Calculated properties

* bare Ir(111) surface, surface Ir atom (bonded to 9 Ir, and to C of the adsorbate; 0.1 Å above the adsorbate-free surface's top heavy atom; one of 3 alike) beside intact adsorbed Pt(MeCp)Me3, coverage 0.98 per nm²: r²SCAN+rVV10 smallest bond length d(Ir–Ir) 2.69 Å, maximum Ir–Ir bond length 2.80 Å, iridium–carbon bond distance to the adsorbate 2.15 Å
* low-density non-crystalline InGaZnO4 (mass density 5.24 g/cm³), In atom (bonded to 5 O; 3.39 Å from the defect) at an O vacancy holding two H (charge 0; as two H on metals; the missing O was bonded to 2 Ga and 1 Zn; nearest metals Ga at 1.9 Å, Zn at 2.1 Å, Ga at 2.2 Å, In at 3.4 Å and Ga at 3.7 Å): r2SCAN (remark: not checked against measurements; a learned potential made the glass; with the core hole its sign may differ) initial-state chemical shift of the In 1s binding energy from its mean in the defect-free film -0.04 eV, defect-induced initial-state shift in the In 1s binding energy of the same atom 0.07 eV
* titanium disilicide (Fddd, No. 70), Au impurity, rich limits set by the pure elements or spontaneous vacancies, ignoring other compounds: r2SCAN (remark: this method missed its lab check) activation energy for Si-vacancy-mediated diffusion at equilibrium under Ti-rich conditions, referenced to the most stable site 2.04 eV, Q (V_Si mechanism, equilibrium, Si-rich, from the most stable site) 2.95 eV
* atomic O adsorbed on α-cristobalite SiO2(101) with 4.9 OCH3 per nm², coverage 0.61 per nm², reacted: OH (with H from the surface, on C): ωB97M-V//r²SCAN+rVV10 (remark: not checked against measurements) reactive chemisorption energy, gas-phase reference (negative = exothermic) -4.82 eV, reactive adsorption energy (against half a free O2 molecule) -2.15 eV
* zirconium dioxide (P42/nmc, No. 137), Rh incorporated on the Zr sublattice: r2SCAN nearest-neighbor Rh-O distance (charge state +4) 1.88 Å, Rh off-site displacement, q = +4 0.35 Å, nearest-neighbor Rh-O distance (charge state +3) 1.91 Å, Rh off-site displacement, q = +3 0.29 Å, nearest-neighbor Rh-O distance (charge state +2) 1.89 Å, Rh off-site displacement, q = +2 0.29 Å
* wurtzite AlN co-doped with Mg (16.7% of cation sites) and Ta (8.33% of cation sites), (0001) film at +2% biaxial strain, one quasi-random Al36Mg8Ta4N48 cell: r2SCAN (remark: the same calculation in r2SCAN+rVV10 missed its lab check) ε∞,⊥ 4.59, high-frequency relative permittivity ε∞ along c 4.84
* Tl11Cd2Rb5 (Amm2, No. 38), r2SCAN structure, axes a < c < b: r2SCAN ballistic-limit conductance per cross-sectional area, current crossing the (001) plane 0.0297 ×10¹⁵ S/m², ballistic-limit conductance per cross-sectional area, current crossing the (100) plane 0.228 ×10¹⁵ S/m², ballistic-limit conductance per cross-sectional area, current crossing the (010) plane 0.0414 ×10¹⁵ S/m², ballistic-limit conductance per cross-sectional area, current crossing the (110) plane 0.218 ×10¹⁵ S/m², ballistic-limit conductance per cross-sectional area, current crossing the (101) plane 0.209 ×10¹⁵ S/m², ballistic-limit conductance per cross-sectional area, current crossing the (011) plane 0.0340 ×10¹⁵ S/m²
* amorphous Al2O3 with 7.2 OH per nm², N atom (bonded to C and N, and to Al of the surface) of intact adsorbed 1,2,4-triazole, coverage 0.90 per nm²: r²SCAN on r²SCAN+rVV10 geometries (remark: one small patch, and a learned potential made the glass; the surface is metastable, as it has a lower form) Bader effective charge of nitrogen in the ground state -0.91 e, atoms-in-molecules (AIM) charge on N with the core vacancy present and its charge counted -0.87 e, adsorbate's uptake of Bader electrons in response to core ionisation (overstates the charge transfer) 0.11
* polar dissociation of an isolated ZrOBr2 molecule to ZrOBr⁺ and Br⁻ by electron impact: PBE0-D3(BJ)//ωB97X-D3(BJ) (remark: not checked against measurements) 0 K thermochemical limit for the reaction 8.26 eV
* Co2ZrSi2 (I4/mmm, No. 139): r²SCAN + Boltzmann transport with electron-phonon scattering (remark: this method missed its lab check on Hall coefficients for a constant mean free path) ordinary Hall coefficient for B ∥ a and ωcτ ≪ 1 at 295 K (RH < 0 for electrons) 1.66 ×10⁻¹⁰ m³/C, low-field ordinary Hall coefficient RH at 295 K for B ∥ c 2.18 ×10⁻¹⁰ m³/C, direction-averaged ordinary low-field Hall coefficient RH at 295 K (negative for electrons) 1.83 ×10⁻¹⁰ m³/C, phonon-limited Hall mobility at 295 K from direction-averaged transport coefficients 15 cm2/V·s
* metathesis reaction ReCl5 + Si2H6 → ReHCl4 + SiH3SiH2Cl in the gas phase: transition-state theory with Eckart tunneling on ωB97M-V//ωB97X-D3(BJ) (remark: not checked against measurements; strong spin-orbit coupling is left out) log10 of the per-collision reaction probability at 100 °C in the high-pressure limit -10.5, log10 of the per-collision reaction probability at 200 °C in the high-pressure limit -9.4, log10 of the per-collision reaction probability at 300 °C in the high-pressure limit -8.6, log10 of the per-collision reaction probability at 400 °C in the high-pressure limit -8.1
* zirconium trialuminide (I4/mmm, No. 139), Zr randomly substituted for Al, D023 structure, 5.8 per 100 lattice sites, or 8% of the Al sites, atoms at rest, averaged over directions: r²SCAN + Kubo-Greenwood on PBEsol geometries (remark: not checked against measurements) ρ0 147 uOhm cm, residual electrical resistivity normalized by defect concentration 25 μΩ cm per % of sites